DFT (r2SCAN) predicts that an In atom (neighbours O at 2.11, 2.11 and 2.14 Å; nearest metal Zn at 3.33 Å; 2.36 Å from the defect) with the most spin in its sphere at an O vacancy (charge +1; the missing O was bonded to 1 In, 1 Ga and 2 Zn; nearest metals Zn at 2.1 Å, Ga at 2.2 Å, In at 2.4 Å, Zn at 2.9 Å and Zn at 2.9 Å) in amorphous InGaZnO4 of low density (4.75 g/cm³) (remark: not checked against measurements; a learned potential made the glass; this method's Ga and In couplings were 30 to 70% too small in two measured radicals; the isotropic part lacks core polarization; this form is never the stable one in HSE06) has an isotropic part of the ¹¹⁵In hyperfine tensor of 6658 MHz, an A_min(¹¹⁵In) (hyperfine principal value of smallest magnitude) of 6564 MHz, a ¹¹⁵In hyperfine coupling tensor principal component (intermediate in magnitude) of 6567 MHz and a ¹¹⁵In hyperfine coupling tensor principal component (largest in magnitude) of 6843 MHz.